First-principles data

According to ωB97M-V/SMD//B3LYP-D4, OH⁻-induced Si–Si cleavage of Si(SiH3)(OH)2-SiH3 in water (cluster model for Si) (1 further explicit water, etchant at 1 mol/L, associative path) (remark: this method missed its lab check; with so few waters the separated reactants lie too high, so the etchant seems too reactive) has a product complex (PC) electronic energy relative to infinitely separated reactants of -186.4 kJ mol⁻¹.